Q: What does ωB97M-V/SMD//B3LYP-D4 give for the aqueous Ge(OH)3-OGe(OH)3 + H3PO4 reaction (Ge–O cleavage, GeO2 cluster model) (3 additional explicit water molecules, 1 M etchant, associative mechanism) (remark: this method missed its lab check)?
A: The Gibbs energy of the product complex relative to the separated reactants (25 °C) is 10.2 kJ/mol.

Task: estimate the rev-vdW-DF2 result for the O in-diffusion saddle point for the Si termination of Mo3Si(110) (O overlayer of areal density 10.3 nm⁻² (7 atoms per cell), most weakly held atom between its optimal sites on the surface and no more than 2.15 Å beneath it, remainder left adsorbed).
Answer: largest displacement of a host atom (in the cell, from all its O atoms together) 0.72 Å and strain energy of the host lattice (in the cell, from all its O atoms together) 3.17 eV

Task: estimate the RPBE//r2SCAN+rVV10 result for the reaction O-W(NtBu)2(NMe2)* + NH3 → O-W(NtBu)(NH2)(NHtBu)(NMe2)* (addition across a double bond; following O-H* + W(NtBu)2(NMe2)2 → O-W(NtBu)2(NMe2)* + HNMe2; the grafted W is bonded to one O of the surface) on α-cristobalite SiO2(101) slab with 4.9 single Si–OH groups per square nanometer of surface (computational cell spanning 1.63 nm^2) (remark: not checked against measurements).
Answer: reaction energy (from the separated reactants to the product) 0.92 eV and reaction energy (from the separated reactants to the product, at the best site found) 0.70 eV

Q: What does PBEsol ΔSCF on r2SCAN+rVV10 geometries give for an Al atom (in C4H10Al; bonded to 2 C, and to 2 O of the surface) of reacted AlEt3 (split into C4H10Al (on O) and C2H5 (on Zn)) on hydroxylated wurtzite ZnO(0001) (5.6 bridging OH/nm²) (surface coverage 0.92 nm⁻²) (remark: its lab check passed, but had no case like this; the slab has an unscreened polarization field; the slab's own field lowers the top's lines by roughly 0.2 eV against the substrate's; its calibration, in a metal, may not carry over; other products may be lower)?
A: The core-level Al 2p3/2 binding energy (from the vacuum level of the adsorbate-free surface, calibrated to one measured line) is 76.33 eV.

Q: What does r2SCAN+rVV10 give for the band of the antisymmetric Ru-C stretch of CH bonded to two C and Ru (mixed with the skeletal bend at CH bonded to two C and Ru; 2 modes per cell) at the reacting site after the step RuCp2 → Ru(C5H5)* + C5H5* on pristine Ir(111) slab (slab model with a cell area of 1.0 nm²) (remark: such values missed their lab check in r2SCAN+rVV10; the product may have lower forms)?
A: The harmonic wavenumber (intensity-weighted mean) is 332 cm-1 and the harmonic wavenumber with D in place of H is 309 cm-1.

Task: estimate the optB86b-vdW result for a bilayer of GaSe-type Ga2SSe (S-Ga-Ga-Se from the bottom) on H-MoTe2 in AbA BccB stacking (sites lettered from the bottom, anions in capitals, strained to a common lattice) (remark: not checked against measurements).
Answer: valence band maximum relative to the vacuum above -4.930 eV and conduction band minimum relative to the vacuum above -3.943 eV

Q: What does r2SCAN ΔSCF give for the nearest metal to an H on metal at interstitial H (charge -1) in amorphous phase of In-Ga-Zn-O with 4:1:1 cation stoichiometry (remark: not checked against measurements; a learned potential made the glass; without the cell's charged background, about 0.2 eV higher per unit of positive charge; some sites aren't minima in HSE06; some sites include a lasting rearrangement of the glass; most sites probably have a lower form)?
A: The core-level In 3d binding-energy shift (relative to its element's mean in the defect-free film, mean over 15 sites where that is In) is -0.09 eV, the core-level In 3d binding-energy shift (relative to its element's mean in the defect-free film, lowest of 15 sites where that is In) is -0.42 eV, the core-level In 3d binding-energy shift (relative to its element's mean in the defect-free film, highest of 15 sites where that is In) is 0.21 eV and the core-level In 3d binding-energy shift (relative to its element's mean in the defect-free film, mean over the 9 sites where it's bonded to 4 O and 1 H) is -0.06 eV.

Task: estimate the G0W0@ωB97X-D3(BJ)//ωB97X-D3(BJ) result for gaseous Mo(NMe2)2 (name: bis(dimethylamido)molybdenum) (remark: not checked against measurements).
Answer: binding energy of occupied level 1 (counted from the highest, with levels of like energy grouped) 6.8 eV, binding energy of occupied level 2 (counted from the highest, with levels of like energy grouped) 7.5 eV, binding energy of occupied level 3 (counted from the highest, with levels of like energy grouped) 7.7 eV, binding energy of occupied level 4 (counted from the highest, with levels of like energy grouped) 8.1 eV, binding energy of occupied level 5 (counted from the highest, with levels of like energy grouped) 8.2 eV and binding energy of occupied level 6 (counted from the highest, with levels of like energy grouped) 8.5 eV

Q: What does binary-encounter-Bethe (BEB) theory on G0W0 levels//ωB97X-D3(BJ) give for gaseous Cr(C6H6) (name: (benzene)chromium) (remark: not checked against measurements)?
A: The electron-impact ionization rate coefficient (Maxwellian electrons, kT = 2 eV) is 3.7e-15 m³/s, the electron-impact ionization rate coefficient (Maxwellian electrons, kT = 3 eV) is 1.4e-14 m³/s, the electron-impact ionization rate coefficient (Maxwellian electrons, kT = 5 eV) is 5.2e-14 m³/s and the electron-impact ionization rate coefficient (Maxwellian electrons, kT = 10 eV) is 1.8e-13 m³/s.

Q: What does DFT-PBEsol give for the band of the N-H stretch of weakly hydrogen-bonded NH bonded to Ru and Si (one mode per cell) at the reacting site after the step N-H* + RuCp2 → N-Ru(C5H5)* + CpH on β-Si3N4(0001) covered with NH2 (6.0 nm⁻²) and NH (6.0 nm⁻²) (slab model with a cell area of 1.5 nm²) (remark: not checked against measurements; the product may have lower forms; rough, from few k-points)?
A: The infrared intensity (per cell, summed over both in-plane directions) is 260 km/mol.

Task: estimate the r2SCAN ΔSCF on HSE06 geometries result for a Si atom (bonded to 2 O at 1.60 to 1.62 Å and 2 N at 1.67 to 1.80 Å; bonded to the added O; 0.8 Å into the amorphous Si3N4 from the interface) at a Si dangling bond (backed by two N and one O) with added O (charge -1; 0.1 Å into the amorphous Si3N4 from the interface) in a stack of SiO2 on Si3N4 (remark: atoms' shifts narrowly missed their lab check; one small model of the interface; a lower structure may be missing; the frozen core made Si's shifts 12% too large in test molecules).
Answer: core-level Si 2p binding-energy shift (relative to the same atom without the defect) 0.18 eV

Task: estimate the DD-r2SCAN result for an Au atom occupying a Ge lattice site in rutile GeO2 (total magnetization (μB): 0 for q = +1, 1 for q = 0, metastable minimum for q = 0) (remark: such values missed their lab check).
Answer: emission width at 0 K (hole capture at charge 0) 0.65 eV